Simulation summary

[PBEsol+D3(BJ)] LuBiO4 (C2/c), (010) surface, 5.5 Å film: calculated E_g^dir = 1.356 eV
[DFT (PBEsol)] (100) Ga₆PAs₅ surface (C2), 6.0 Å thick film: γ_surf = 0.74 J m-2